formula, system, theory, remark, quadrupole coupling C_Q of ¹⁷O [MHz]
InGaZnO₄ with an amorphous structure, "O atom (bonded to 1 In and 2 Ga; 2.73 Å from the defect) at interstitial H (charge -1; as H on metal; nearest metals Ga at 1.6 Å, Zn at 1.8 Å, Zn at 2.9 Å, Zn at 3.2 Å and Zn at 3.3 Å)", LAK on r²SCAN geometries, such values missed their lab check; a learned potential made the glass; the structure isn't a minimum in HSE06; usually not the lowest form at this charge, 4.68